Mn on free-standing graphene with a 21.8° tilt GB (5-7 defects), at the site where it adsorbs by r²SCAN+rVV10 (remark: the spin state depends on the k-mesh) -> Hirshfeld moment of Mn 5.55 μB, net spin moment 5.03 μB
Co (P63/mmc), Mn on Co's site at the basal ⟨a⟩ edge dislocation, 1/3⟨11-20⟩(0001) slip system, line direction ξ = ⟨1-100⟩, 1 defect per 8.7 Å of line length by RPBE (remark: the guest's moment changes sign between sites or methods) -> Hirshfeld moment of Mn (in the bulk) 2.95 μB
Mn/1T-HfSe2 monolayer with one upper-face Se monovacancy (one Mn atom, no substrate), transition state for permeation through the layer by r²SCAN+rVV10 (remark: the spin state depends on the k-mesh) -> Hirshfeld moment of Mn 4.15 μB, net spin moment 3 μB